Calculated properties

At the ωB97M-V/C-PCM//B3LYP-D4 level, the Si-Si bond-breaking attack of OH⁻(aq) on the SiF3-SiH(SiH3)2 cluster model of silicon (3 additional explicit water molecules, 1 M etchant, associative mechanism) (remark: this method missed its lab check) shows a free energy of intermediate 1 (adduct) at 25 °C with respect to the separated reactants of -80.7 kJ/mol, a free energy of the second transition state (Si–Si bond breaking) with respect to the isolated reactants at 25 °C of -30.8 kJ/mol, a Gibbs free energy of the second intermediate (bond cleaved, new group on the central atom) relative to the separated reactants at 25 °C of -46.2 kJ/mol, a Gibbs free energy of intermediate 3 (bond cleaved, new group on the central atom) relative to the separated reactants at 25 °C of -25.9 kJ/mol and a Gibbs free energy of the product complex relative to the separated reactants at 25 °C of -173.6 kJ/mol.

At the r2SCAN-D4/SMD//B3LYP-D4 level, the oxidation of the Si–H bond of SiF3-H in aqueous H2O2/NH3 solution (stepwise oxidation by 1 molar preassociated etchant with 3 added explicit waters) (remark: this method missed its lab check) shows a free energy of intermediate 1 (adduct) at 25 °C with respect to the separated reactants of -23.3 kJ/mol, a ΔG‡(TS2) with respect to the separated reactants for Si–O bond formation at 25 °C of -9.0 kJ/mol, a relative Gibbs energy of the adduct INT2 (25 °C, separated reactants as zero) of -17.1 kJ/mol, a Gibbs energy of the third transition state relative to the separated reactants (H-O forms, Si-H breaks, O-O breaks and H transfer, 25 °C) of -1.9 kJ/mol and a Gibbs free energy of the product complex relative to the separated reactants at 25 °C of -484.1 kJ/mol.